When the aqueous oxidation of the Si-Si bond of Si(OSiH3)3-SiH3 (a cluster model of silicon under its native oxide) by peracetic acid (extra explicit H2O: 3, etchant: 1 mol/L, reaction type: multistep oxidation) is calculated with B3LYP-D4/C-PCM (remark: this method missed its lab check), the Gibbs energy rise at 25 °C (between the two points that set ωB97M-V's barrier) is 73.8 kJ/mol.

We ran B3LYP-D4/C-PCM on the aqueous cleavage of the Al-O bond of Al(OH)F(H2O)-OAl(OH)2(H2O) (a cluster model of Al2O3) by HF (3 further explicit waters, etchant at 1 mol/L, a path on which the metal first binds the new group) (remark: this method missed its lab check; the metal has fewer neighbors than in many solids, so may react far more easily than its film; the metal may hold too few waters; ωB97M-V's barriers on metals are below measured ones; forms with a further bridge, which can be much lower, were left out) and found that its Gibbs energy rise at 25 °C (between the two points that set ωB97M-V's barrier) is 45.2 kJ/mol.